YSc2ZrSb2 (I4mm), (100) surface, 8.3 Å film by LDA → work function 3.67 eV
NiCu5(11-20) slab (P-3m1), 7.5 Å film by WC → work function 4.37 eV
Pd2Ag5(001) slab (C2/c), 3.7 Å film by r2SCAN → work function 4.18 eV
Ag2Cu7(11-20) slab (R-3), 9.1 Å film by HSE06 (remark: doubtful: the k-mesh, or the interpolation on it, may be too coarse) → work function 4.33 eV
YHfSb(100) slab (P4/nmm), 8.5 Å film by LDA → work function 3.43 eV
ZrNb2Mo2, (001) film, about 9 Å thick (on the ordered crystal's own axes), with Cr for the outermost Mo by HSEsol (remark: doubtful) → work function 4.11 eV
AuGa (P63/mmc), (11-20) surface, 9.6 Å film by PBEsol → work function 4.49 eV
Sr3Co2O4Cl2(101) slab (I4/mmm), 11.4 Å film by r2SCAN+rVV10 → work function 3.92 eV
Nb5Sn(100) slab (Cmmm), 6.9 Å film by PBEsol → work function 4.70 eV
Zr3Al2(100) slab (P42/mnm), 7.6 Å film by LDA → work function 3.88 eV
TiTa2Mo3 (P4/mmm), (110) surface, 9.0 Å film by r2SCAN → work function 4.63 eV
SrNiSi2(10-10) slab (R-3m), 4.5 Å film by HSE06 → work function 3.39 eV